First-principles data

ωB97X-D3(BJ) gives gaseous CrO2Cl(NH2)⁺ (doublet, cation of: amidochlorodioxochromium) a Cr–O distance (center to ligand) of 1.522 Å, a d(Cr–Cl) of 2.060 Å, a d(Cr–N) of 1.971 Å, an angle Cl-Cr-N of 107 deg, an angle Cl-Cr-O of 114 deg and an angle N-Cr-O of 105 deg.

ωB97X-D3(BJ) predicts that gaseous CrO2Br⁻ (triplet, anion of: bromodioxochromium) has a Cr–O distance (center to ligand) of 1.601 Å, a d(Cr–Br) of 2.420 Å, an angle Br-Cr-O of 117 deg and a θ_O-Cr-O of 126 deg.

PBE0-D3(BJ) gives gaseous [CrO2Cl2]2 a coordination bond length Cr-O, central atom to ligand of 1.537 Å, a coordination bond length Cr-Cl, central atom to ligand of 2.102 Å, a central Cr atomic charge from intrinsic atomic orbitals of 1.30 e, a q(Cr) of the central atom from Bader analysis of 2.01 e and an intramolecular distance between the two central atoms of 4.203 Å.

ωB97X-D3(BJ) gives gaseous CrOCl2⁺ (doublet, cation of: dichlorooxochromium) a d(Cr–O) of 1.496 Å, a Cr–Cl distance (center to ligand) of 2.036 Å, a θ_Cl-Cr-Cl of 113 deg and an angle Cl-Cr-O of 113 deg.

ωB97X-D3(BJ) predicts that gaseous CrOBr2⁻ (quartet, anion of: dibromooxochromium) has a d(Cr–O) of 1.601 Å, a Cr–Br distance (center to ligand) of 2.421 Å, a θ_Br-Cr-Br of 121 deg, a smallest Br–Cr–O bond angle of 119 deg and a max. bond angle Br-Cr-O of 120 deg.

ωB97X-D3(BJ) predicts that gaseous CrO2(NH2)2 (name: diamidodioxochromium) (remark: a structure keeps a stray imaginary mode) has a Cr–O distance (center to ligand) of 1.545 Å, a Cr–N distance (center to ligand) of 1.805 Å, a θ_N-Cr-N of 111 deg, an angle N-Cr-O of 108 deg and a θ_O-Cr-O of 114 deg.

ωB97X-D3(BJ) gives gaseous CrOCl3 (name: trichlorooxochromium) a d(Cr–O) of 1.511 Å, a center-to-ligand d_min(Cr–Cl) of 2.102 Å, a largest Cr–Cl separation between centre and ligand of 2.117 Å, a narrowest Cl–Cr–Cl angle of 104 deg, a max. bond angle Cl-Cr-Cl of 115 deg and a smallest Cl–Cr–O bond angle of 105 deg.

ωB97X-D3(BJ) predicts that gaseous Cr(acac)⁻ (septet, anion of: (acetylacetonato)chromium) has a Cr–O distance (center to ligand) of 2.193 Å and a θ_O-Cr-O of 83 deg.

PBE0-D3(BJ) gives gaseous Cr(acac)3 (acac: acetylacetonato) a coordination bond length Cr-O, central atom to ligand of 1.967 Å, a central Cr atomic charge from intrinsic atomic orbitals of 1.51 e and a q(Cr) of the central atom from Bader analysis of 1.96 e.

ωB97X-D3(BJ) gives the product complex of the gas-phase oxygen transfer CrO2Cl2 + CO → CrOCl2 + CO2 (calculated as a singlet) (remark: spin-contaminated) a r(Cr–O) of the scissile bond of 2.20 Å, a Mayer bond index of the Cr-O bond that the reaction cleaves of 0.20, a C-O internuclear distance for the bond formed in going from reactants to products of 1.18 Å and a Mayer bond order for the carbon–oxygen bond established in the course of the reaction of 1.73.

ωB97X-D3(BJ) gives gaseous CrO2F⁺ (singlet, cation of: fluorodioxochromium) a Cr–O distance (center to ligand) of 1.509 Å, a d(Cr–F) of 1.667 Å, an angle F-Cr-O of 114 deg and a θ_O-Cr-O of 108 deg.

ωB97X-D3(BJ) gives gaseous CrOCl⁺ (triplet, cation of: chlorooxochromium) (remark: a ground state's spin is unsure) a d(Cr–O) of 1.499 Å, a d(Cr–Cl) of 2.071 Å and an angle Cl-Cr-O of 126 deg.

ωB97X-D3(BJ) gives gaseous CrO2Me2⁻ (doublet, anion of: dimethyldioxochromium) a Cr–O distance (center to ligand) of 1.593 Å, a Cr–C distance (center to ligand) of 2.029 Å, a θ_C-Cr-C of 96 deg, an angle C-Cr-O of 108 deg and a θ_O-Cr-O of 124 deg.

ωB97X-D3(BJ) predicts that gaseous CrOCl2 (name: dichlorooxochromium) has a d(Cr–O) of 1.520 Å, a Cr–Cl distance (center to ligand) of 2.138 Å, a θ_Cl-Cr-Cl of 120 deg and an angle Cl-Cr-O of 120 deg.